crystal	symmetry	case	expt.	method	result
trigonal As1 Ga2 In1 P2	#156	-	-	GFN1-xTB (tight binding)	frequency of the lowest Γ-point optical mode (negative values denote imaginary frequencies) 37.70 cm-1
hcp Cu	P63/mmc	at 9 GPa	-	DFT (PBE)	frequency of the lowest Γ-point optical mode (negative values denote imaginary frequencies) 117.5 cm-1
ZrW2	Fd-3m	-	-	r2SCAN meta-GGA	frequency of the lowest Γ-point optical mode (negative values denote imaginary frequencies) 141.1 cm-1
t-hafnium(IV) oxide	-	-	HfO2 (phase not stated): electronic permittivity = 4 (from refractive index squared), refractive index = 2.122 (at 589 nm)	DFT-LDA	frequency of the lowest Γ-point optical mode (negative values denote imaginary frequencies) 109.3 cm-1; average high-frequency dielectric constant 5.170; directionally averaged long-wavelength refractive index 2.274
HfGeO4	P21212	-	-	DFT (PBEsol)	frequency of the lowest Γ-point optical mode (negative values denote imaginary frequencies) 102.8 cm-1
hcp elemental lithium	#194	-	-	optB88-vdW	frequency of the lowest Γ-point optical mode (negative values denote imaginary frequencies) 136.1 cm-1
RuCuAl4	Cmmm	-	-	PET-MAD-S 1.6 (machine-learned potential)	frequency of the lowest Γ-point optical mode (negative values denote imaginary frequencies) -71.40 cm-1
CuPt-ordered In2PAs	-	(0001) plane strained biaxially by -1%	-	DFT (PBE)	frequency of the lowest Γ-point optical mode (negative values denote imaginary frequencies) 44.88 cm-1
elpasolite Cs2NaBiF6	-	-	-	PBE+U	frequency of the lowest Γ-point optical mode (negative values denote imaginary frequencies) -43.18 cm-1
LiPtO6Cl	P312	-	-	DFT (PBE)	frequency of the lowest Γ-point optical mode (negative values denote imaginary frequencies) 102.2 cm-1
monoclinic O6 Te1 W1	#4	-	-	PET-OMat-S (machine-learned potential)	frequency of the lowest Γ-point optical mode (negative values denote imaginary frequencies) 19.61 cm-1
orthorhombic As3 Ga2 In1	#44	(010) plane strained biaxially by -0.5%	-	GFN1-xTB (tight binding)	frequency of the lowest Γ-point optical mode (negative values denote imaginary frequencies) 36.21 cm-1
wurtzite gallium monoarsenide	-	+2.4% strain applied along the [11-20] axis	-	PET-OMAD-S (machine-learned potential)	frequency of the lowest Γ-point optical mode (negative values denote imaginary frequencies) 52.89 cm-1
HgBa2Ca2Pd3O8	P4/mmm	-	-	PET-OMat-S (machine-learned potential)	frequency of the lowest Γ-point optical mode (negative values denote imaginary frequencies) -103.4 cm-1
cubic Mo1 Ta2 Zn1	#225	-	-	r2SCAN meta-GGA	frequency of the lowest Γ-point optical mode (negative values denote imaginary frequencies) 122.2 cm-1
omega-phase titanium	-	(11-20) plane strained biaxially by -1.6%	-	DFT-LDA	frequency of the lowest Γ-point optical mode (negative values denote imaginary frequencies) 144.4 cm-1